Crystal & Space group & Case & Theory & Remark & Calculated energy gap [eV] & experiment \\
\hline
GeSi3O8 & Pmmm & +0.75% shear strain between [001] and [100] & HSE06@PBE & - & 5.98 & - \\
CdSnP2 & R3m & -2.4% uniaxial strain along [1-100], other dimensions held & LDA & - & 0.00 & unstrained CdSnP2 (chalcopyrite, I-42d): band gap 1.17 eV (298 K, direct) \\
PbGeSi14 & P-42m & - & HSE06 & - & 0.59 & - \\
4H-CSi & P6_3mc & - & HSE06@PBE & - & 3.18 & band gap 3.1 eV (4H, 298 K) \\
SnGe3 & P3m1 & - & HSE06 & doubtful: the k-points may have missed a band edge, or a crossing of bands & 0.24 & - \\
Li2TiMoO6 & R-3 & on the lattice of Li2ZrMoO6 & LDA & - & 1.49 & - \\
InS & - & sheet & HSE06 & - & 2.59 & - \\
HfO4Si & F-43m & - & HSE06 & doubtful: the step to a band edge, which was taken from another method's bands, may not hold here & 7.21 & HfO4Si (amorphous): band gap 6.0 eV \\